DFT results

formula & symmetry & theory & excess enthalpy over a mechanical mixture of P-4m2 CuGa$_3$As$_2$Te$_2$ and P-4m2 CuGa$_3$P$_2$Te$_2$ [meV per atom] \\
\hline
CuGa3AsPTe2 & I212121 & PBEsol & 0.533 \\